DFT results

| crystal | symmetry | theory | remark | enthalpy of formation [eV/atom] |
|---|---|---|---|---|
| InRu<sub>2</sub>Zr | #225 | DFT-HSE06 | doubtful: it includes the strain energy of another functional's geometry | -0.6 |
| W<sub>6</sub>VTi | #123 | PET-MAD-S 1.6 (machine-learned potential) | - | -0.1 |
| AlRbSi | #187 | DFT-HSE06 | doubtful: it includes the strain energy of another functional's geometry | 0.0 |
| SrBaGe | #216 | DFT-r2SCAN | - | -0.6 |